Computed values

At the LC-ωPBE-D3(BJ)/SMD//B3LYP-D4 level, Si-H cleavage by OH⁻(aq) in SiH<sub>2</sub>(SiH<sub>3</sub>)-H (cluster model for Si) (associative pathway, 3 additional explicit waters, etchant concentration 1 mol/L) (remark: this method missed its lab check) shows a Gibbs energy barrier at 25 °C (largest rise from the reactants or any minimum reached first) of 72.2 kJ/mol and a log10 of the Eyring rate per bond in s⁻¹ (25 °C, 1 mol/L of etchant) of 0.1.
At the r²SCAN + T-matrix and Boltzmann transport level, a substitutional chlorine impurity at the arsenic site in AlAs (defect charge +2, conc. 1E20 cm-3, temp. 300 K, relaxation-time approx., w/o free-carrier scattering) (remark: this method missed its lab check on dopants that give free carriers; the defect's scattering is probably a little low; rough, as an atom is too loosely held to be harmonic) shows a phonon frequency (below which 50% of the heat is carried) of 2.7 THz and a phonon mean free path (below which 50% of the heat is carried) of 61 nm.